Calculated properties

formula, space group, system, method, maximum atom-resolved spin moment [Bohr magnetons]
HfZrO4, P-4m2, "F substituting for O (next to 2 Zr), 25% F", r²SCAN, 0.598
Fe1 Ga3 O6, R3, -, PBE, 3.962
O8 Ti3 Zr1, C222, "neutral oxygen vacancy defect (Vac_O) (site 1 of 3), 36-atom cell", r²SCAN, 0.218
F4 Mg1 Ni1, Cmmm, "(100)-oriented surface, 9.9 Å film", PBE, 1.665